DFT results

* gaseous SiF2(OSiMe3)⁻, singlet, anion of: difluoro(trimethylsiloxo)silicon: ωB97X-D3(BJ) shortest Si-F distance (center to ligand) 1.684 Å, longest Si-F distance (center to ligand) 1.696 Å, Si-O distance (center to ligand) 1.720 Å, F-Si-F angle (at the central atom) 96 degrees, smallest F-Si-O angle (at the central atom) 97 degrees, largest F-Si-O angle (at the central atom) 98 degrees